According to r²SCAN, an O atom (bonded to 2 In and 2 Ga; 3.02 Å from the defect) at an O vacancy (charge 0; the missing O was bonded to 2 Ga and 1 Zn; nearest metals Ga at 1.5 Å, Ga at 1.5 Å, Zn at 2.0 Å, Ga at 2.9 Å and Zn at 3.5 Å) in amorphous In-Ga-Zn oxide (In:Ga:Zn = 1:3:2) (remark: not checked against measurements; a learned potential made the glass; with the core hole its sign may differ) has an initial-state O 1s binding-energy shift (relative to its element's mean in the defect-free film) of 0.35 eV and an initial-state O 1s binding-energy shift (relative to the same atom without the defect) of -0.05 eV.
According to r²SCAN, an O atom (bonded to 2 In and 1 Ga; to 3 In and 1 Ga without the defect; 3.18 Å from the defect) at interstitial H (charge -1; as a hydroxyl; nearest metals Ga at 2.3 Å, Ga at 2.5 Å, Ga at 2.5 Å, Ga at 2.6 Å and In at 3.0 Å) in a-InGaO (In:Ga = 1:2) (remark: not checked against measurements; a learned potential made the glass; metals trap two of the electrons, and in HSE06 such forms are almost never as stable as charge +1; includes a lasting rearrangement of the glass; without the cell's charged background, about 0.2 eV higher per unit of positive charge; with the core hole its sign may differ) has an initial-state O 1s binding-energy shift (relative to its element's mean in the defect-free film) of 0.03 eV and an initial-state O 1s binding-energy shift (relative to the same atom without the defect) of 0.03 eV.
At the r²SCAN level, an O atom (bonded to 3 In and 1 Ga; to 2 In and 1 Ga without the defect; 2.95 Å from the defect) at an O vacancy holding one H (charge -1; as H on metal; the missing O was bonded to 3 In and 1 Ga; nearest metals Ga at 1.7 Å, In at 1.9 Å, In at 2.4 Å, In at 2.5 Å and In at 3.6 Å) in amorphous In-Ga oxide (In:Ga = 3:1) (remark: not checked against measurements; a learned potential made the glass; it may ionize in a larger cell; metals trap two of the electrons, and in HSE06 such forms are almost never as stable as charge +1; without the cell's charged background, about 0.2 eV higher per unit of positive charge; with the core hole its sign may differ) shows an initial-state O 1s binding-energy shift (relative to its element's mean in the defect-free film) of 0.24 eV and an initial-state O 1s binding-energy shift (relative to the same atom without the defect) of 0.02 eV.
According to r²SCAN, an O atom (bonded to 1 In, 1 Ga and 1 Zn; 2.74 Å from the defect) at an O vacancy with one H 2.2 Å away (charge -1; as H on metal; the missing O was bonded to 2 Ga and 1 Zn; the metals nearest to the vacant site are Ga at 1.6 Å, Ga at 1.6 Å, Zn at 2.1 Å, Ga at 3.2 Å and Zn at 3.4 Å) in a-InGaZnO4 (cooling rate 3 K/ps) (remark: not checked against measurements; a learned potential made the glass; metals trap two of the electrons, and in HSE06 such forms are almost never as stable as charge +1; without the cell's charged background, about 0.2 eV higher per unit of positive charge; with the core hole its sign may differ) has an initial-state O 1s binding-energy shift (relative to its element's mean in the defect-free film) of -0.42 eV and an initial-state O 1s binding-energy shift (relative to the same atom without the defect) of -0.06 eV.